Computed values

In2Al2Te3S3 [No. 8] was studied in BEEF-vdW, where its electron band mass equals 0.73 m0.